Calculated properties

HISS gives near-interfacial V_O defect with one F atom added, a-HfO$_2$ on a-SiO$_2$ (distance from interface 1 into the amorphous SiO$_2$: 0.8 Å) (remark: one site in one model; not checked against measurements) a binding energy (positive if bound) relative to a free F atom (charge +1 before and after) of 6.37 eV, a binding energy (positive if bound) relative to a free F atom (Fermi level at mid-gap of amorphous HfO2) of 5.24 eV and a binding energy (positive if bound) relative to a free F atom (Fermi level at the CBM of amorphous HfO2) of 2.06 eV.
HSE06 gives a normal Si-Si bond with an extra F atom near the interface of SiO$_2$ on the (001) face of Si$_{0.5}$Ge$_{0.5}$ strained to Si (1.6 Å from interface 1 on the Si$_{0.5}$Ge$_{0.5}$ side) (remark: one site in one model; the passivant doesn't stay bonded at the defect; its depth differs with its charge; not checked against measurements) a binding energy (positive if bound) relative to a free F atom (charge 0 before and after) of 3.50 eV.
HSE06 gives W_Ga + F near the interface of amorphous HfO$_2$ on amorphous InGaZnO$_4$ (distance from interface 1 into the amorphous InGaZnO$_4$: 1.4 Å) (remark: one site in one model; includes a wider rearrangement of the stack; not checked against measurements) a binding energy (positive if bound) relative to a free F atom (charge +2 before and after) of 3.99 eV, a binding energy (positive if bound) relative to a free F atom (charge +1 before and after) of 5.03 eV, a binding energy (positive if bound) relative to a free F atom (Fermi level at the VBM of amorphous InGaZnO4) of 0.54 eV, a binding energy (positive if bound) relative to a free F atom (Fermi level at mid-gap of amorphous InGaZnO4) of 1.85 eV and a binding energy (positive if bound) relative to a free F atom (Fermi level at the CBM of amorphous InGaZnO4) of 3.16 eV.
r2SCAN gives V_N + F near the HfO$_2$/GaN(0001) interface (depth 1.5 Å in the GaN, Ga-polar (0001) face against HfO$_2$, interface 1) (remark: one site in one model; the defect moves or rebonds away from this site; includes a wider rearrangement of the stack; its depth differs with its charge; not checked against measurements) a binding energy (positive if bound) relative to a free F atom (Fermi level at the CBM of GaN) of 3.72 eV.
HSE06 predicts that near-interfacial V_O defect with one F atom added, a-HfO$_2$ on a-Al$_2$O$_3$ (distance from interface 1 into the amorphous Al$_2$O$_3$: 5.0 Å) (remark: one site in one model; not checked against measurements) has a binding energy (positive if bound) relative to a free F atom (Fermi level at the CBM of amorphous HfO2) of 4.51 eV.
HSE06 gives an O vacancy with extra F near the Si(001)/SiO$_2$ interface, model 3 (distance from interface 1 into the amorphous SiO$_2$: 0.4 Å) (remark: one site in one model; the passivant doesn't stay bonded at the defect; its rebonding leaves an atom further out short of a bond; its depth differs with its charge; not checked against measurements) a binding energy (positive if bound) relative to a free F atom (charge 0 before and after) of 4.44 eV, a binding energy (positive if bound) relative to a free F atom (Fermi level at mid-gap of Si) of 4.44 eV and a binding energy (positive if bound) relative to a free F atom (Fermi level at the CBM of Si) of 4.47 eV.
r2SCAN predicts that N on O's site with added F near the interface of amorphous HfO2 on amorphous In2O3 (0.6 Å into the amorphous In2O3 from interface 1) (remark: one site in one model; includes a wider rearrangement of the stack; not checked against measurements) has a binding energy (positive if bound) relative to a free F atom (charge +2 before and after) of 3.81 eV.
r2SCAN gives V_O + F near the interface of o-Hf$_{0.5}$Zr$_{0.5}$O$_2$(100) on amorphous SiO$_2$ (d = 5.9 Å from interface 1, in the o-Hf$_{0.5}$Zr$_{0.5}$O$_2$ region) (remark: one site in one model; not checked against measurements) a binding energy (positive if bound) relative to a free F atom (charge +1 before and after) of 7.22 eV, a binding energy (positive if bound) relative to a free F atom (charge 0 before and after) of 6.22 eV, a binding energy (positive if bound) relative to a free F atom (Fermi level at the VBM of orthorhombic Hf0.5Zr0.5O2) of 4.40 eV, a binding energy (positive if bound) relative to a free F atom (Fermi level at mid-gap of orthorhombic Hf0.5Zr0.5O2) of 6.63 eV and a binding energy (positive if bound) relative to a free F atom (Fermi level at the CBM of orthorhombic Hf0.5Zr0.5O2) of 5.86 eV.
r2SCAN predicts that a near-interface Ge DB (three Ge back bonds) with extra F in SiO$_2$/Ge(001) (distance from interface 2 into the Ge: 1.0 Å) (remark: one site in one model; the site was built around H, so may be tight; a lower structure may be missing; not checked against measurements) has a binding energy (positive if bound) relative to a free F atom (charge 0 before and after) of 4.51 eV, a binding energy (positive if bound) relative to a free F atom (Fermi level at the VBM of Ge) of 4.25 eV, a binding energy (positive if bound) relative to a free F atom (Fermi level at mid-gap of Ge) of 4.12 eV and a binding energy (positive if bound) relative to a free F atom (Fermi level at the CBM of Ge) of 3.99 eV.
r2SCAN gives a Ge dangling bond with three O back-bonds plus an added F atom near the interface between GeO$_2$ and Ge(111) (distance from interface 2 into the amorphous GeO$_2$: 5.9 Å) (remark: one site in one model; its depth differs with its charge; the site was built around H, so may be tight; a lower structure may be missing; not checked against measurements) a binding energy (positive if bound) relative to a free F atom (Fermi level at the VBM of Ge) of 5.18 eV and a binding energy (positive if bound) relative to a free F atom (Fermi level at mid-gap of Ge) of 5.31 eV.
HSE06 predicts that C_O + F near the interface of amorphous Al$_2$O$_3$ on amorphous InGaZnO$_4$ (distance from interface 1 into the amorphous InGaZnO$_4$: 1.2 Å) (remark: one site in one model; includes a wider rearrangement of the stack; not checked against measurements) has a binding energy (positive if bound) relative to a free F atom (charge +4 before and after) of 1.99 eV.
HSE06 predicts that an interfacial N dangling bond backed by two Si and one Ga, with F added, in Si$_3$N$_4$ on the polar faces of Al$_{0.25}$Ga$_{0.75}$N (1.3 Å into amorphous Si$_3$N$_4$ from interface 1 (metal-polar Al$_{0.25}$Ga$_{0.75}$N(0001)/Si$_3$N$_4$)) (remark: one site in one model; the carrier is trapped on other atoms nearby; the site was built around H, so may be tight; a lower structure may be missing; the passivant also bonds to other atoms; not checked against measurements) has a binding energy (positive if bound) relative to a free F atom (charge 0 before and after) of 1.61 eV.
r2SCAN predicts that the F-decorated V_O near the interface between SiO$_2$ and the polar GaN surfaces (N-face (000-1) GaN/a-SiO$_2$ interface 2, 1.4 Å into the SiO$_2$) (remark: one site in one model; not checked against measurements) has a binding energy (positive if bound) relative to a free F atom (charge +1 before and after) of 6.55 eV, a binding energy (positive if bound) relative to a free F atom (charge 0 before and after) of 4.05 eV and a binding energy (positive if bound) relative to a free F atom (Fermi level at the CBM of GaN) of 4.90 eV.
HISS gives an O vacancy with added F near the interface of amorphous La2O3 on amorphous SiO2 (1.8 Å into the amorphous La2O3 from interface 1) (remark: one site in one model; the defect moves or rebonds away from this site; a lower structure may be missing; includes a wider rearrangement of the stack; not checked against measurements) a binding energy (positive if bound) relative to a free F atom (charge +2 before and after) of 3.66 eV and a binding energy (positive if bound) relative to a free F atom (Fermi level at mid-gap of amorphous La2O3) of 5.10 eV.
HISS predicts that a Ge dangling bond (backed by three Si) with added F near the interface of SiO2 on relaxed Si0.75Ge0.25(001) (0.6 Å from interface 2 on the Si$_{0.75}$Ge$_{0.25}$ side) (remark: one site in one model; the site was built around H, so may be tight; a lower structure may be missing; not checked against measurements) has a binding energy (positive if bound) relative to a free F atom (charge 0 before and after) of 4.60 eV, a binding energy (positive if bound) relative to a free F atom (Fermi level at the VBM of Si0.75Ge0.25) of 4.60 eV, a binding energy (positive if bound) relative to a free F atom (Fermi level at mid-gap of Si0.75Ge0.25) of 4.60 eV and a binding energy (positive if bound) relative to a free F atom (Fermi level at the CBM of Si0.75Ge0.25) of 4.36 eV.
r2SCAN predicts that an As dangling bond (backed by two Ga and one As) with added F near the interface of Al2O3 on As-terminated GaAs(001) (1.2 Å into the GaAs from interface 2, the lower As-terminated (001) face of GaAs against Al2O3) (remark: one site in one model; the site was built around H, so may be tight; a lower structure may be missing; the passivant doesn't stay bonded at the defect; the defect moves or rebonds away from this site; its depth differs with its charge; not checked against measurements) has a binding energy (positive if bound) relative to a free F atom (Fermi level at mid-gap of GaAs) of 4.54 eV and a binding energy (positive if bound) relative to a free F atom (Fermi level at the CBM of GaAs) of 4.97 eV.
HISS predicts that an N dangling bond (back-bonded to two Si atoms) with added F near the Si$_3$N$_4$/Si(001) interface (distance from interface 1 into the amorphous Si$_3$N$_4$: 0.4 Å) (remark: one site in one model; the defect moves or rebonds away from this site; the site was built around H, so may be tight; a lower structure may be missing; its depth differs with its charge; not checked against measurements) has a binding energy (positive if bound) relative to a free F atom (charge 0 before and after) of 0.51 eV, a binding energy (positive if bound) relative to a free F atom (Fermi level at the VBM of Si) of 0.05 eV, a binding energy (positive if bound) relative to a free F atom (Fermi level at mid-gap of Si) of 0.51 eV and a binding energy (positive if bound) relative to a free F atom (Fermi level at the CBM of Si) of -0.04 eV.